First-principles data

formula; symmetry; system; functional; remark; result
W2V2S7Se; Pm, monoclinic; -; LDA; -; density of states within about 0.4 eV of the Fermi energy 0.454 states/eV per atom
SiGe7; P-43m; -; GFN1-xTB (tight binding); -; mean atomic volume 24 Å³ per atom
NaCl-type thallium monoiodide(001); -; 10.7 Å film; SCAN; doubtful: it includes the strain energy of another functional's geometry; surface energy γ 0.1 J/m^2
Ru2PtNi(110); P4mm, tetragonal; 5.7 Å film; PBE; -; workfunction 5.0 eV
HfTiGe2O8; Immm, orthorhombic; -; r2SCAN; -; "direction-averaged hole mass m_h (harmonic mean) 1.744 m0; maximum zone-centre phonon frequency ω_max of the modelled cell 840.5 1/cm; ΔH_mix relative to TiGeO4 (Cmmm) and HfGeO4 (Cmmm) 6.007 meV atom⁻¹"
NaBiS2 (sodium bismuth disulfide); R-3m, rhombohedral; -; r2SCAN; -; "a-axis length 4.044 angstrom; length of lattice vector c 20.25 angstrom"
Cd2SeTe; R3m, rhombohedral; neutral Cd-site vacancy (next to 3 Se and 1 Te), 28-atom cell, from the pure elements; TPSS; doubtful: it includes the strain energy of another functional's geometry; defect formation enthalpy ΔH_f 2.7 eV
YPtSb (yttrium platinum antimonide); F-43m, cubic; (110) face, 13.9 Å film; PBEsol; -; workfunction 3.6 eV
D022 NbGa3(100); -; 5.7 Å film; PBEsol; -; density of states within about 0.2 eV of the Fermi energy 0.721 states/eV per atom
GaP; R-3m; neutral F interstitial, 28-atom cell; PBEsol; -; maximum change in position of a host atom 0.665 angstrom
TiWO5(100); Pmn2_1, orthorhombic; 7.6 Å film; r2SCAN; -; ionization energy 7.3 eV
InGaSe2; P6_3mc, hexagonal; free-standing 2D crystal, 2 layers; optB86b-vdW; doubtful; electron affinity χ 4.5 eV
InTe; C2/m; (010) surface, 4.5 Å film; PBEsol; -; surface energy γ 0.1 J/m^2
K6Cl5Br(110); P2/m, monoclinic; 3.9 Å film; HSE06; -; ionization energy 6.5 eV
1T'-molybdenum(IV) telluride; -; free-standing 2D crystal, 1 layer; r2SCAN+rVV10; doubtful: the average over energy may be far from the value at the Fermi level itself, and can even change the other way; density of states within about 0.2 eV of the Fermi energy 0.176 states/eV per atom
In6AlP5As2; R3m, rhombohedral; Si atom occupying an In lattice site (site 3 of 6), 16.7% Si; PBE; -; "a-axis length 4.195 angstrom; length of lattice vector c 70.36 angstrom; ⟨d⟩ from the doped site to its 4 NNs 2.446 angstrom; relative variation of the volume per atom -3.460 %"